formula & system & functional & remark & result \\
\hline
amorphous oxide with a metal composition of In:Ga:Zn = 1:3:6 & Zn atom (with a share of the trapped electrons; neighbours O at 1.90, 1.99 and 2.07 Å; nearest metal Ga at 2.38 Å; 4.61 Å from the defect) at an O vacancy holding one H (charge -1; as H on metal; the missing O was bonded to 2 Ga and 1 Zn; nearest metals Ga at 1.7 Å, Zn at 1.9 Å, Ga at 2.5 Å, Zn at 3.2 Å and Ga at 3.3 Å) & LAK ΔSCF on r2SCAN geometries & not checked against measurements; a learned potential made the glass; it may ionize in a larger cell; metals trap two of the electrons, and in HSE06 such forms are almost never as stable as charge +1; without the cell's charged background, about 0.2 eV higher per unit of positive charge & XPS chemical shift ΔEb of the Zn 2p level relative to its mean in the defect-free film -0.69 eV \\
amorphous oxide with a metal composition of In:Ga:Zn = 2:1:1 & Zn atom (with a share of the trapped electrons; neighbours O at 1.88, 2.04 and 2.27 Å; nearest metal In at 2.80 Å; 1.6 Å from the defect) at an O vacancy with one H 2.6 Å away (charge -1; as H on metal; the missing O was bonded to 2 In and 2 Zn; the metals nearest to the vacant site are Zn at 1.6 Å, In at 1.9 Å, In at 2.1 Å, Zn at 2.5 Å and Zn at 3.5 Å) & LAK ΔSCF on r2SCAN geometries & not checked against measurements; a learned potential made the glass; metals trap two of the electrons, and in HSE06 such forms are almost never as stable as charge +1; without the cell's charged background, about 0.2 eV higher per unit of positive charge & XPS chemical shift ΔEb of the Zn 2p level relative to its mean in the defect-free film 0.39 eV \\
Al2O3 on InGaZn4O7 (both amorphous) & Zn atom (bonded to 3 O at 1.86 to 1.91 Å; 3.0 Å from the defect's centre; 1.6 Å into the amorphous InGaZn4O7 from the interface) at an O vacancy with added S (charge +6; 0.9 Å into the amorphous Al2O3 from the interface) in a stack & r2SCAN ΔSCF on HSE06 geometries & atoms' shifts narrowly missed their lab check; one small model of the interface; includes a wider rearrangement of the stack; an unsure alignment; atoms move off their sites; the passivant doesn't stay bonded at the defect & Zn 2p binding energy shift with respect to the same atom without the defect 1.40 eV \\
amorphous SiO2 on amorphous InGaZnO4 & Zn atom (bonded to 4 O at 1.88 to 2.05 Å; 2.5 Å from the defect's centre; 0.6 Å into the amorphous InGaZnO4 from the interface) at interstitial H (charge +1; 0.6 Å into the amorphous SiO2 from the interface) in a stack & PBEsol ΔSCF on HSE06 geometries & atoms' shifts narrowly missed their lab check; one small model of the interface & EB − ⟨EB⟩ for Zn 2p (average taken inside the amorphous InGaZnO4 without the defect) 0.92 eV; initial-state Zn 2p CLS vs. the mean line of the defect-free a-InGaZnO4 interior 0.67 eV; final-state term in ΔEB(Zn 2p), taking the interior mean of the defect-free amorphous InGaZnO4 as zero 0.25 eV \\
amorphous Ga-Zn-O with Ga:Zn = 1:2 & Zn atom (with a share of the trapped electrons; neighbours O at 1.99, 2.01 and 2.11 Å; nearest metal Zn at 2.53 Å; 1.3 Å from the defect) at an O vacancy (charge 0; the missing O was bonded to 1 Ga and 2 Zn; nearest metals Zn at 1.3 Å, Ga at 1.6 Å, Zn at 1.7 Å, Zn at 3.4 Å and Ga at 3.5 Å) & LAK ΔSCF on r2SCAN geometries & not checked against measurements; a learned potential made the glass & XPS chemical shift ΔEb of the Zn 2p level relative to its mean in the defect-free film 0.15 eV \\
amorphous In-Zn oxide (In:Zn = 1:2) & Zn atom (neighbours O at 1.99, 1.99, 1.99 and 2.07 Å; H at 1.78 Å; nearest metal Zn at 2.93 Å; 1.78 Å from the defect) at an O vacancy with one H 2.9 Å away (charge -1; as H on metal; the missing O was bonded to 1 In and 3 Zn; the metals nearest to the vacant site are Zn at 1.5 Å, Zn at 1.6 Å, Zn at 1.9 Å, In at 2.7 Å and In at 2.9 Å) & r2SCAN ΔSCF & not checked against measurements; a learned potential made the glass; metals trap two of the electrons, and in HSE06 such forms are almost never as stable as charge +1; without the cell's charged background, about 0.2 eV higher per unit of positive charge & XPS chemical shift ΔEb of the Zn 2p level relative to its mean in the defect-free film -0.13 eV \\
amorphous Ga-Zn-O with Ga:Zn = 5:1 & Zn atom (neighbours O at 1.87, 1.98, 2.00 and 2.47 Å; nearest metal Zn at 2.87 Å; 3.32 Å from the defect) at an O vacancy (charge +2; the missing O was bonded to 3 Ga; nearest metals Ga at 2.3 Å, Ga at 2.3 Å, Ga at 2.9 Å, Ga at 3.0 Å and Zn at 3.3 Å) & r2SCAN ΔSCF & not checked against measurements; a learned potential made the glass; includes a lasting rearrangement of the glass; without the cell's charged background, about 0.2 eV higher per unit of positive charge & XPS chemical shift ΔEb of the Zn 2p level relative to its mean in the defect-free film 0.53 eV \\
amorphous Ga-Zn oxide (Ga:Zn = 1:1) & Zn atom (neighbours O at 1.97, 2.03, 2.04, 2.12 and 2.48 Å; nearest metal Ga at 2.87 Å), defect-free, quenched sample 7 & LAK ΔSCF on r2SCAN geometries & not checked against measurements; a learned potential made the glass & XPS chemical shift ΔEb of the Zn 2p level relative to its mean in the defect-free film 0.31 eV \\
amorphous oxide with a metal composition of In:Ga:Zn = 5:1:6 & Zn atom (neighbours O at 1.91, 1.96, 1.98, 2.10 and 2.27 Å; nearest metal Zn at 2.83 Å; 2.67 Å from the defect) at interstitial H (charge +1; as a hydroxyl; nearest metals In at 2.6 Å, In at 2.6 Å, Zn at 2.7 Å, Zn at 2.7 Å and In at 3.0 Å) & LAK ΔSCF on r2SCAN geometries & not checked against measurements; a learned potential made the glass; without the cell's charged background, about 0.2 eV higher per unit of positive charge & XPS chemical shift ΔEb of the Zn 2p level relative to its mean in the defect-free film -0.48 eV \\
amorphous In-Zn-O with In:Zn = 2:1 & Zn atom (neighbours O at 1.95, 1.96, 2.01 and 2.07 Å; nearest metal Zn at 2.89 Å), pristine, quenched model 4 & HSE06 ΔSCF on r2SCAN geometries & not checked against measurements; a learned potential made the glass & XPS chemical shift ΔEb of the Zn 2p level relative to its mean in the defect-free film -0.09 eV \\
amorphous In-Ga-Zn oxide (In:Ga:Zn = 2:1:3) & Zn atom (with a share of the trapped electrons; neighbours O at 1.96, 1.96 and 1.97 Å; H at 1.61 Å; nearest metal Zn at 2.83 Å; 1.61 Å from the defect) at an O vacancy holding one H (charge -1; as H on metal; the missing O was bonded to 2 In and 2 Zn; nearest metals Zn at 1.5 Å, In at 1.7 Å, Zn at 2.1 Å, In at 2.5 Å and In at 3.5 Å) & HSE06 ΔSCF on r2SCAN geometries & not checked against measurements; a learned potential made the glass; it may ionize in a larger cell; metals trap two of the electrons, and in HSE06 such forms are almost never as stable as charge +1; without the cell's charged background, about 0.2 eV higher per unit of positive charge & XPS chemical shift ΔEb of the Zn 2p level relative to its mean in the defect-free film -0.40 eV \\
amorphous oxide with a metal composition of In:Ga:Zn = 1:1:2 & Zn atom (neighbours O at 1.94, 1.98 and 2.08 Å; H at 1.66 Å; nearest metal Zn at 2.68 Å; 1.66 Å from the defect) at an O vacancy holding one H (charge +1; as H on metal; the missing O was bonded to 1 In and 2 Zn; nearest metals Zn at 1.9 Å, Zn at 1.9 Å, In at 2.8 Å, Ga at 3.2 Å and Ga at 3.4 Å) & LAK ΔSCF on r2SCAN geometries & not checked against measurements; a learned potential made the glass; without the cell's charged background, about 0.2 eV higher per unit of positive charge & XPS chemical shift ΔEb of the Zn 2p level relative to its mean in the defect-free film 0.54 eV \\
underdense amorphous InGaZnO4 of density 5.24 g/cm³ & metal with a share of the trapped electrons at an O vacancy holding one H (charge -1; with two electrons trapped on metals) & r2SCAN ΔSCF & not checked against measurements; a learned potential made the glass; without the cell's charged background, about 0.2 eV higher per unit of positive charge; some sites may ionize in a larger cell; most sites are probably less stable than at charge +1 & site-averaged zinc 2p core-electron binding energy shift (ΔCEBE) for the 3 sites bonded to 2 oxygen and 1 hydrogen atoms, relative to the zinc mean in the defect-free film 0.41 eV; Zn 2p core-level shift (CLS) averaged over the 7 sites with 3 O as bonded neighbours and referenced to the mean Zn binding energy in the defect-free film -0.18 eV \\
amorphous In-Zn oxide (In:Zn = 1:3) & Zn atom (neighbours O at 1.87, 1.92, 2.03 and 2.48 Å; nearest metal In at 2.77 Å; 2.54 Å from the defect) at an O vacancy (charge +2; the missing O was bonded to 4 Zn; nearest metals Zn at 2.2 Å, Zn at 2.4 Å, Zn at 2.5 Å, Zn at 2.8 Å and Zn at 3.5 Å) & r2SCAN ΔSCF & not checked against measurements; a learned potential made the glass; without the cell's charged background, about 0.2 eV higher per unit of positive charge & XPS chemical shift ΔEb of the Zn 2p level relative to its mean in the defect-free film 0.79 eV \\
amorphous Ga-Zn-O with Ga:Zn = 1:5 & Zn atom (neighbours O at 1.97, 1.99 and 2.03 Å; H at 1.56 Å; nearest metal Zn at 2.90 Å; 1.56 Å from the defect) at interstitial H (charge -1; as H on metal; nearest metals Zn at 1.6 Å, Ga at 2.6 Å, Zn at 2.7 Å, Zn at 3.0 Å and Ga at 3.0 Å) & r2SCAN ΔSCF & not checked against measurements; a learned potential made the glass; usually not the lowest form at this charge; includes a lasting rearrangement of the glass; without the cell's charged background, about 0.2 eV higher per unit of positive charge & XPS chemical shift ΔEb of the Zn 2p level relative to its mean in the defect-free film 0.01 eV \\
amorphous oxide with a metal composition of In:Ga:Zn = 3:1:2 & Zn atom (neighbours O at 1.94, 2.04 and 2.06 Å; H at 1.62 Å; nearest metal In at 3.02 Å; 1.62 Å from the defect) at an O vacancy holding one H (charge -1; as H on metal; the missing O was bonded to 1 In, 1 Ga and 2 Zn; nearest metals Ga at 2.0 Å, Zn at 2.1 Å, Zn at 2.1 Å, In at 2.5 Å and Ga at 3.3 Å) & r2SCAN ΔSCF & not checked against measurements; a learned potential made the glass; it may ionize in a larger cell; metals trap two of the electrons, and in HSE06 such forms are almost never as stable as charge +1; without the cell's charged background, about 0.2 eV higher per unit of positive charge & XPS chemical shift ΔEb of the Zn 2p level relative to its mean in the defect-free film 0.13 eV \\
amorphous In-Zn oxide (In:Zn = 1:1) & Zn atom (neighbours O at 1.92, 1.93, 2.03 and 2.06 Å; nearest metal In at 3.12 Å), defect-free, quenched sample 7 & HSE06 ΔSCF on r2SCAN geometries & not checked against measurements; a learned potential made the glass & XPS chemical shift ΔEb of the Zn 2p level relative to its mean in the defect-free film -0.07 eV \\